| compound | symmetry | system | method | remark | cell volume per atom [A^3/atom] |
|---|---|---|---|---|---|
| MnFePtCo | P4mm | +1.2% biaxial strain in the (100) plane | DFT (PBEsol) | doubtful | 13 |